Simulation summary

Crystal, Symmetry, System, Theory, Thermopower S with 1e+18 carriers/cm³ at 900 K [μV K⁻¹], Thermopower S with 1e+19 carriers/cm³ at 900 K [μV K⁻¹], Thermopower S with 1e+20 carriers/cm³ at 900 K [μV K⁻¹], Thermopower S with 1e+21 carriers/cm³ at 900 K [μV K⁻¹]
BaCa3Si10O6N12, P1, holes, r2SCAN + SOC, 722, 524, 326, 135